Within r2SCAN, an O atom (bonded to 1 In and 3 Zn; 3.92 Å from the defect) at interstitial H (charge +1; as a hydroxyl; nearest metals Ga at 2.4 Å, Zn at 2.4 Å, Zn at 2.6 Å, Ga at 3.2 Å and Zn at 3.4 Å) in amorphous mixed oxide of indium, gallium and zinc in the atomic proportions 1:3:6 (remark: not checked against measurements; a learned potential made the glass; without the cell's charged background, about 0.2 eV higher per unit of positive charge; with the core hole its sign may differ) is found to have an initial-state O 1s core-level binding energy shift relative to the O average in the defect-free film of 0.03 eV and a ΔE_B(O 1s, initial state) with respect to the same site in the defect-free cell of -0.01 eV.
An O atom (bonded to 3 Ga; 2.73 Å from the defect) at an O vacancy holding one H (charge +1; as H on metal; the missing O was bonded to 1 In and 2 Ga; nearest metals Ga at 1.7 Å, In at 2.2 Å, Ga at 2.5 Å, Zn at 3.0 Å and Ga at 3.5 Å) in low-density a-InGaZnO4 (ρ = 5.53 g/cm³) was studied in r2SCAN (remark: not checked against measurements; a learned potential made the glass; without the cell's charged background, about 0.2 eV higher per unit of positive charge; with the core hole its sign may differ), where its initial-state O 1s core-level binding energy shift relative to the O average in the defect-free film equals 0.82 eV and its ΔE_B(O 1s, initial state) with respect to the same site in the defect-free cell equals 0.06 eV.